With PBEsol, we obtain for BaSr2CaSb2O [I4mm, no. 107] a mean electron effective mass of 0.19 electron masses. Calculations on C26H18Se2 [P-1, no. 2] with HSE06+D3 (remark: doubtful) yield a mean electron effective mass of 7.05 electron masses. With LDA (VWN), we obtain for Sb2O3 [P2_1/m, no. 11] (at 6 GPa) a mean electron effective mass of 0.61 electron masses. With OFR2, we obtain for HfGeO4 [I-4m2, no. 119] a mean electron effective mass of 0.50 electron masses. With HSEsol+SOC, we obtain for CaSF [C2/m, no. 12] a mean electron effective mass of 0.78 electron masses. With r²SCAN, we obtain for B-Ta2O5 a mean electron effective mass of 1.98 electron masses. With r²SCAN, we obtain for KBe4As2P [C2/m] (remark: doubtful) a mean electron effective mass of 0.35 electron masses. With HLE16, we obtain for Tl4C2SeS5 [C2, no. 5] (remark: doubtful) a mean electron effective mass of 3.59 electron masses. Calculations on Mg2SiGeO6 [P1, no. 1] (-0.75% uniaxial strain along [001]) with PBEsol (remark: doubtful: it relaxed to a cell whose proportions differ from the given one's by over 8%) yield a mean electron effective mass of 0.38 electron masses. With PBEsol, we obtain for a sheet of Pb2SSe (remark: doubtful) a mean electron effective mass of 0.13 electron masses. With PBEsol, we obtain for In2GaAlAs4 [I-42m, no. 121] (remark: doubtful: the gap is so narrow that the bands may be inverted) a mean electron effective mass of 0.02 electron masses. With PBEsol, we obtain for SrCaSnPbTe4 [P2/m, no. 10] (+2% uniaxial strain along [010]) a mean electron effective mass of 0.18 electron masses.